Within DFT-LDA, tetragonal LiAgAl2Se4 (space group I-4, #82) is found to have an elastic stiffness c33 of 64.63 GPa, an elastic stiffness c44 of 24.13 GPa, a Poisson's ratio (Voigt–Reuss–Hill average) of 0.351, a longitudinal sound velocity vl (polycrystalline) of 4.170 km/s, a transverse sound velocity vt of the polycrystalline aggregate of 1.997 km/s and a Debye temperature derived from elastic moduli of 235.0 K.